Simulation summary

## ZrCuAl2 (space group Cmcm)
PET-OMat-S (machine-learned potential) results
compression modulus: 115 GPa